DFT results

crystal, space group, system, functional, remark, result
trigonal CaMgCu2P2(11-20) slab, No. 164, 3.9 Å slab, HSE06, -, calculated minimum direct energy gap 0.966 eV
cubic Mn3Si, No. 225, "Rh substitutional on Si, 6.25% Rh-doped", PBEsol, doubtful, average DOS within approximately ±0.4 eV of the Fermi level 0.976 states/eV per atom; spin polarisation near the Fermi level 58.59 %; total spin magnetic moment of the cell 17.24 μB; highest spin moment of any atom 2.219 μB
orthorhombic Mn5Al(100) slab, No. 65, 3.9 Å slab, r2SCAN, -, average DOS within approximately ±0.2 eV of the Fermi level 0.964 states/eV per atom; spin polarisation near the Fermi level -31.97 %; highest spin moment of any atom 3.448 μB
tetragonal Fe5Co3PdNi(110) slab, No. 99, 7.6 Å slab, r2SCAN, -, surface energy σ 2.2 J/m²
cubic RbK2P(110) slab, No. 225, 8.4 Å slab, HSE06, -, mean nearest-neighbour distance 3.318 Å; film thickness (nucleus to nucleus) 6.514 Å; shortest interatomic distance 3.262 Å
orthorhombic TaNb3Mo4, No. 47, "W substitutional on Mo (next to 4 Nb and 4 Ta), 1 in every 16 substituted", r2SCAN, -, average DOS within approximately ±0.4 eV of the Fermi level 0.694 states/eV per atom
tetragonal B2NP(100) slab, No. 115, 13.0 Å slab, HSE06, -, electron affinity χ 4.4 eV
tetragonal Ag2Cu3, No. 129, -, vdW-DF-cx, doubtful: it includes the strain energy of another functional's geometry, ΔEf 0.0 eV per atom